Calculated properties

| compound | symmetry | case | functional | remark | result |
|---|---|---|---|---|---|
| η-carbide-type Ti3Cu3O | - | silver dopant on a titanium site, 1 in 12 | SevenNet-l3i5 (machine-learned potential) | - | ΔE_sub 1.40 eV |
| BaAuO2 | C2/m | - | DFT-r2SCAN | - | DOS near EF (about ±0.4 eV) 1.117 states/eV per atom |
| La2CuPd5Ni4 | Cmmm | - | DFT-r2SCAN | - | avg. distance from Cu to its 8 NNs 2.535 Å |
| Cd2OSe(100) surface | Pnma | 15.0 Å film | DFT-HSE06 | - | electron affinity (EA) 4.49 eV |
| CoI3 | C2/m | - | r2SCAN+rVV10 | - | lattice parameter a 6.644 Å; unit-cell edge length b 11.50 Å; c lattice constant 6.794 Å |
| SrZrCu10 | Pmmm | palladium dopant on a copper site (site 2 of 5), 1 in 20 | r2SCAN+SOC | - | ΔE_sub -0.96 eV |
| Sr2CuZn2Sb3 | P63/mmc | neutral Zn interstitial, 48-atom cell | DFT-r2SCAN | - | displacement d_max of the most displaced host atom 0.033 Å |
| CuZnCr4S8 | I-4m2 | neutral Cu interstitial, 28-atom cell, from the pure elements | SevenNet-l3i5 (machine-learned potential) | - | defect formation enthalpy ΔHf 0.80 eV |
| Ta3In2Se6 | R32 | (10-11) surface, 5.0 Å film | DFT-PBEsol | doubtful | work function φ 4.37 eV |
| NbFe2Te3 | P21/m | - | rVV10 | - | DOS near EF (about ±0.4 eV) 0.550 states/eV per atom; spin polarization near the Fermi level -22.35 %; G_VRH 19.10 GPa; E_Hill 48.70 GPa; maximum atom-resolved spin moment 2.423 μ_B; Poisson's ratio (Voigt–Reuss–Hill average) 0.275 |
| AgAlTe2 | I-42d | chlorine dopant on a tellurium site, 1 in 16 | DFT (LDA) | doubtful: it includes the strain energy of another functional's geometry | ΔE_sub 0.50 eV |
| W3MoS3Se5 | Pm | - | GW (G0W0 from r2SCAN) | - | calculated width of the largest electronic gap close to EF 1.393 eV; calculated E_gap (HOMO-LUMO) 1.393 eV |
| MgZn3SeTe3 | Pmm2 | neutral zinc-on-magnesium antisite defect, 32-atom cell | DFT-HSE06 | - | calculated width of the largest electronic gap close to EF 2.109 eV; calculated E_gap (HOMO-LUMO) 2.109 eV |
| Ir2Ag3PtNi2Al8 | Amm2 | - | vdW-DF2 | - | DOS near EF (about ±0.4 eV) 0.303 states/eV per atom |
| Hf6PdIn2 | P-62m | neutral Hf vacancy (13-fold site), 27-atom cell, from the pure elements | DFT-HSE06 | doubtful: it includes the strain energy of another functional's geometry | defect formation enthalpy ΔHf 2.36 eV |
| Ti2Rh6B(111) surface | Fm-3m | 9.0 Å film | r2SCAN+rVV10 | - | surface energy γ 2.80 J m⁻² |
| CsO2Cl(100) surface | Cmcm | 16.2 Å film | SOGGA | - | electron affinity (EA) 2.22 eV |
| Zr2PdH2(100) surface | I4/mmm | 7.9 Å film | DFT-PBEsol | - | work function φ 3.96 eV |
| ZnTiSiO5 | Cc | antimony dopant on a silicon site, 1 in 4 | DFT-HSE06 | - | lattice parameter a 7.206 Å; unit-cell edge length b 8.197 Å; c lattice constant 7.453 Å; average bond length at the dopant site (4 nearest neighbors) 1.938 Å; change in cell volume per atom 4.684 % |
| 2H-BaNiO3 | P63/mmc | Cu substituting for Ni, 1 in 6 | M06-SX | doubtful | calculated width of the largest electronic gap close to EF 1.522 eV |
| UCu2P2O10 | C2/m | nitrogen dopant on an oxygen site (site 4 of 4), 1 in 20 | vdW-DF2 | - | M_tot per cell 1.001 μ_B; maximum atom-resolved spin moment 0.620 μ_B |
| Mn2Rh6B | Fm-3m | neutral hydrogen interstitial, 36-atom cell, from the pure elements | DFT-r2SCAN | - | defect formation enthalpy ΔHf -0.12 eV |
| Ba3Sr2Sb3 | P63/mcm | calcium dopant on a strontium site, 1 in 12 | optB88-vdW | - | DOS near EF (about ±0.4 eV) 0.384 states/eV per atom |
| Ca4IrO6 | R-3c | bismuth dopant on an iridium site, 1 in 4 | DFT-HSE06 | - | calculated width of the largest electronic gap close to EF 1.715 eV; calculated E_gap (HOMO-LUMO) 0.900 eV; M_tot per cell 2 μ_B; maximum atom-resolved spin moment 1.031 μ_B |